First-principles data

Calculations on alpha-Zr2N2S ((0001) plane strained biaxially by +2%) with DFT (PBEsol) yield a CBM effective mass of 0.45 m_e.
With RPBE, we obtain for zinc-blende InP [F-43m] ((001) plane strained biaxially by +1.5%) (remark: doubtful: the gap is so narrow that the bands may be inverted) a CBM effective mass of 0.03 m_e. In the lab, unstrained InP (zincblende, F-43m) shows an electron mass of 0.077 m_e (300 K).
With rVV10, we obtain for zinc-blende GaAs (remark: doubtful: the gap is so narrow that the bands may be inverted) a CBM effective mass of 0.01 m_e. Experiment gives it an electron mass of 0.0665 m_e (Gamma valley).
With DFT (PBEsol), we obtain for zinc-blende BP [F-43m] ((001) plane strained biaxially by +2.4%) a CBM effective mass of 0.31 m_e. In the lab, unstrained BP (zincblende, F-43m) shows an electron mass of 0.67 m_e (300 K).